First-principles data

| compound | space group | theory | result |
|---|---|---|---|
| Cs2K2Cd3O5 | P-1, triclinic | r2SCAN | computed energy band gap 1.8 eV |
| Ba3SrCl8 | I4/mmm, tetragonal | r2SCAN+rVV10 | average Bader volume per Ba atom 26.2 Å³; average Bader volume per Sr atom 19.2 Å³; average Bader volume per Cl atom 32.7 Å³ |
| BaPdZn | P-6m2, hexagonal | r2SCAN | barium 5p occupation number per atom 6.0; band center ε_5p − E_F of occupied Ba states -14.00 eV; palladium 4d occupation number per atom 9.7; band center ε_4d − E_F of occupied Pd states -2.91 eV; zinc 3d occupation number per atom 10; band center ε_3d − E_F of occupied Zn states -7.49 eV |
| Y2Ni12P7 | P-6, hexagonal | r2SCAN | N_4d(E_F) of Y in states/(eV·Y atom) 0.42; N_3d(E_F) of Ni in states/(eV·Ni atom) 0.54; N_3p(E_F) of P in states/(eV·P atom) 0.28 |
| Ca2Pd3Cu | R-3m, rhombohedral | r2SCAN | average Bader volume per Ca atom 13.5 Å³; average Bader volume per Pd atom 22.1 Å³; average Bader volume per Cu atom 15.9 Å³ |
| Mo3IrB3 | Cmcm, orthorhombic | r2SCAN | bulk modulus 324 GPa |
| K3GaBi2 | Ibam | r2SCAN+rVV10 | potassium 3p occupation number per atom 6.0; occupied K 3p band centre relative to the VBM -14.90 eV; gallium 4s occupation number per atom 1.2; occupied Ga 4s band centre relative to the VBM -5.74 eV; gallium 4p occupation number per atom 2.0; bismuth 6s occupation number per atom 1.7 |
| V4ReRu | P4/mmm, tetragonal | r2SCAN | volume-normalized absorption cross section of a small nanosphere in water (400–700 nm) 7.5 μm²/μm³; volume-normalized absorption cross section of a small nanosphere in water (700–1350 nm) 3.8 μm²/μm³ |
| Y3Pd4P4 | Immm, orthorhombic | r2SCAN | bulk modulus 103 GPa |
| Rb2SnCl4F2 | C2/m | r2SCAN+rVV10 | E_f -2.2 eV atom⁻¹ |
| CaLa4Bi5 | Immm | r2SCAN+rVV10 | volume-normalized absorption cross section of a small nanosphere in water (400–700 nm) 12 μm²/μm³; volume-normalized absorption cross section of a small nanosphere in water (700–1350 nm) 8.1 μm²/μm³ |
| K2PtTe2 | Immm | r2SCAN+rVV10 | potassium 3p occupation number per atom 6.0; occupied K 3p band centre relative to the VBM -14.26 eV; platinum 5d occupation number per atom 9.1; occupied Pt 5d band centre relative to the VBM -2.49 eV; tellurium 5s occupation number per atom 1.8; occupied Te 5s band centre relative to the VBM -10.85 eV |